Computed values

DFT (PBEsol) predicts that NbRu₃Ti₂ in Amm2 has a density of states within about 0.2 eV of the Fermi energy of 0.943 states/eV per atom. SCAN predicts that ZrTi4N5 in I4/mmm has a density of states within about 0.2 eV of the Fermi energy of 0.413 states/eV per atom. r2SCAN meta-GGA predicts that Te₄Zr₅ in I4/m ((001)-plane biaxial strain: -0.8%) has a density of states within about 0.2 eV of the Fermi energy of 0.564 states/eV per atom, an energy relative to the unstrained structure of 1.346 meV/atom and a ⟨σ∥⟩ (tension positive) of -1.100 GPa. BLYP gives AuCu₂In₂NiTi₂ in P-4m2 a density of states within about 0.2 eV of the Fermi energy of 0.341 states/eV per atom. LDA (VWN) gives Au₂Pd₇ in P-31m a density of states within about 0.2 eV of the Fermi energy of 1.605 states/eV per atom. DFT (PBEsol) gives Co₂MnOs₄Pd in I4/mmm a density of states within about 0.2 eV of the Fermi energy of 1.246 states/eV per atom, a spin polarisation of the electronic states near the Fermi level of -22.87 % and a largest atomic spin magnetic moment of 2.472 Bohr magnetons. DFT-LDA predicts that Cu₅Fe in Cmmm has a density of states within about 0.2 eV of the Fermi energy of 0.832 states/eV per atom, a spin polarisation of the electronic states near the Fermi level of -67.16 % and a largest atomic spin magnetic moment of 2.617 Bohr magnetons. DFT-LDA gives Au₆NbZn in P4/mmm a density of states within about 0.2 eV of the Fermi energy of 0.470 states/eV per atom. LAK predicts that C₅HfSi₃W in P3m1 has a density of states within about 0.2 eV of the Fermi energy of 0.295 states/eV per atom. DFT (PBEsol) predicts that NiO₄Rb₄ in C2/m has a density of states within about 0.2 eV of the Fermi energy of 0.964 states/eV per atom, a spin polarisation of the electronic states near the Fermi level of -99.63 % and a largest atomic spin magnetic moment of 0.839 Bohr magnetons. DFT (PBEsol) predicts that BCCu₂In₂Rh₄ in I4/mmm (strained +4.5% in shear between [110] and [001]) has a density of states within about 0.2 eV of the Fermi energy of 0.324 states/eV per atom, an energy relative to the unstrained structure of 2.445 meV/atom and a shear stress of 1.421 GPa. DFT (PBEsol) gives GaNi₂Ti in P4/mmm (keeping the TiNi₂Al lattice) a density of states within about 0.2 eV of the Fermi energy of 0.824 states/eV per atom and a Fermi-surface average of vF of 3.014 10⁵ m/s. DFT (PBEsol) predicts that O₂Pb in I4₁/amd ((100)-plane biaxial strain: +1%) has a density of states within about 0.2 eV of the Fermi energy of 0.597 states/eV per atom, an energy relative to the unstrained structure of 1.903 meV/atom and a ⟨σ∥⟩ (tension positive) of 1.814 GPa. DFT (PBEsol) gives Ag₃AuPd₄Pt in Imm2 (strained +3.38% in shear between [001] and [100]) a density of states within about 0.2 eV of the Fermi energy of 0.565 states/eV per atom, an energy relative to the unstrained structure of 4.633 meV/atom and a shear stress of 2.858 GPa. DFT (PBEsol) predicts that Ir₅Ni in Cmmm has a density of states within about 0.2 eV of the Fermi energy of 1.259 states/eV per atom. r2SCAN-L gives AlCo₄GaZr₄ in C2/m a density of states within about 0.2 eV of the Fermi energy of 0.967 states/eV per atom.